First-principles data

| crystal | space group | system | functional | remark | theoretical widest DOS gap near the Fermi level EF [eV] | measured |
|---|---|---|---|---|---|---|
| akimotoite (magnesium metasilicate) | R-3 | iron substitutional on silicon, 1-in-14 replacement | DD-RSH-CAM | doubtful | 5.490 | undoped MgSiO3 (enstatite, Pbca): band gap 8.8 eV (300 K, normal-incidence specular reflectance) |